Calculations on MgCdZn2Se4 (Pm, monoclinic) with PBE+SOC yield a calculated lowest direct band-gap energy E_dir of 1.060 eV.